Calculated properties

r²SCAN with HSE06 band edges gives V on Ga's site in InGa2N3 in Cmc21 (remark: further charges may be stable) a spectral width of the emission at T = 300 K (h⁺ capture, initial q = +1) of 0.48 eV.
r²SCAN with HSE06 band edges predicts that N on S's site in CdZnS2 in P-4m2 has an emission bandwidth at 300 K for electron capture by a center of charge 0 of 0.30 eV.
r²SCAN with HSE06 band edges gives the point defect Ni_{Zn} in Zn3GaAlSe6 in R3 a spectral width of the emission at T = 300 K (h⁺ capture, initial q = -1) of 0.26 eV.
r²SCAN with HSE06 band edges gives the point defect V_{Ba} in NaBa3TaO6 in R-3c an emission bandwidth at 300 K for electron capture by a center of charge -1 of 0.67 eV.
r²SCAN+rVV10 with HSE06 band edges predicts that the point defect F_{Se} in GeAsSe in Pnna has a spectral width of the emission at T = 300 K (h⁺ capture, initial q = 0) of 0.43 eV.
r²SCAN with HSE06 band edges gives the point defect Zn_{Mg} in MgCN2 (magnesium cyanamide) in R-3m a spectral width of the emission at T = 300 K (h⁺ capture, initial q = -1) of 0.55 eV.
r²SCAN+rVV10 with HSE06 band edges gives the point defect S_{Ge} in GeS2 (germanium disulfide) in P4_2/nmc a spectral width of the emission at T = 300 K (h⁺ capture, initial q = -1) of 0.38 eV.
HSE06 predicts that the point defect Sc_{Ca} in α-calcium fluoride has a spectral width of the emission at T = 300 K (h⁺ capture, initial q = 0) of 0.81 eV.
r²SCAN with HSE06 band edges predicts that the point defect V_{Ge} in BeZnGe2As4 in I-4 (crystallographic site 2b, atomic coordinates (0, 0, 0.5)) (remark: further charges may be stable) has a spectral width of the emission at T = 300 K (h⁺ capture, initial q = -3) of 0.17 eV.
r²SCAN with HSE06 band edges predicts that the point defect Co_{Mg} in Cu2MgSiSe3S in Cm has a spectral width of the emission at T = 300 K (h⁺ capture, initial q = -1) of 0.24 eV.
r²SCAN with HSE06 band edges gives N on O's site in Sr2YTaO6 in P21/c (site 4e at 0.35 0.23 0.04) (remark: further charges may be stable) an emission bandwidth at 300 K for electron capture by a center of charge 0 of 0.70 eV.
r²SCAN with HSE06 band edges gives Ni on Zn's site in ZnSb2O4 in P42/mbc an emission bandwidth at 300 K for electron capture by a center of charge +1 of 0.65 eV.
r²SCAN+rVV10 with HSE06 band edges gives Fe on In's site in InAlTe3 in Cc an emission bandwidth at 300 K for electron capture by a center of charge 0 of 0.21 eV.
r²SCAN with HSE06 band edges predicts that the point defect Li_{Mg} in beta-magnesium molybdate (Wyckoff position 4g (0, 0.18, 0)) has an emission bandwidth at 300 K for electron capture by a center of charge 0 of 0.77 eV.
r²SCAN with HSE06 band edges predicts that the point defect Al_{Si} in β-yttrium disilicate has an emission bandwidth at 300 K for electron capture by a center of charge 0 of 0.70 eV.
r²SCAN with HSE06 band edges predicts that S on F's site in orthorhombic YF3 in Pnma (site 4c at 0.48 0.25 0.91) (remark: further charges may be stable) has a spectral width of the emission at T = 300 K (h⁺ capture, initial q = -1) of 0.68 eV.
r²SCAN with HSE06 band edges predicts that F on O's site in LaNbO4 in I41/a has a spectral width of the emission at T = 300 K (h⁺ capture, initial q = 0) of 0.66 eV.
r²SCAN with HSE06 band edges gives the point defect Be_{B} in Tm3B5O12 in Pmna (on the 8i (0.2, 0.47, 0.15) site) (remark: further charges may be stable) an emission bandwidth at 300 K for electron capture by a center of charge 0 of 0.81 eV.
r²SCAN with HSE06 band edges predicts that the point defect V_{Nb} in Li3NbO4 (lithium orthoniobate) in P2/c (remark: further charges may be stable) has a spectral width of the emission at T = 300 K (h⁺ capture, initial q = -4) of 0.79 eV.
r²SCAN with HSE06 band edges predicts that the point defect N_{O} in PbTeO3 (lead tellurite) in P4_1 (at (0.06, 0.88, 0.95), Wyckoff 4a) has an emission bandwidth at 300 K for electron capture by a center of charge 0 of 0.61 eV.
r²SCAN with HSE06 band edges predicts that O vacancy in K4Er3ScO8 in R-3m (site 18h at 0.16 0.84 0.56) (remark: further charges may be stable) has an emission bandwidth at 300 K for electron capture by a center of charge +2 of 0.59 eV.
r²SCAN with HSE06 band edges gives the point defect Sr_{Ag} in maricite-type AgMgVO4 (remark: further charges may be stable) a spectral width of the emission at T = 300 K (h⁺ capture, initial q = 0) of 0.64 eV.
r²SCAN with HSE06 band edges predicts that substitutional vanadium on the zinc site in Zn2Ti3O8 in P4_332 (remark: further charges may be stable) has a spectral width of the emission at T = 300 K (h⁺ capture, initial q = +2) of 0.75 eV.
r²SCAN with HSE06 band edges predicts that the point defect F_{O} in Sr4Nb2O9 in P6_3/m (Wyckoff position 6h (0.45, 0.04, 0.25)) has a spectral width of the emission at T = 300 K (h⁺ capture, initial q = 0) of 0.74 eV.